Computed values

When Cd2TeS (P-4m2) is calculated with Stillinger-Weber (force field), the volume per atom is 29.1 Å³ per atom.

When ordered Sn0.5Ge0.5O2 (I-4m2, #119) is calculated with PBEsol, the volume per atom is 12.6 Å³ per atom.